Calculated properties

We ran r²SCAN+rVV10 on the (100) face of O4Rh2Zn spinel (remark: may be polar) and found that its surface energy γ is 2.17 J/m2.
When the (230) face of Mg3N4W (#31) is calculated with r2SCAN meta-GGA, the surface energy γ is 1.33 J/m2.